Computed values

Crystal & Space group & Case & Theory & Volume [Å³/atom] \\
\hline
Hg3Zn5S6Se2 & #156 & biaxially strained by -0.8% in the (0001) plane & MACE-MPA-0 (machine-learned potential) & 23.2 \\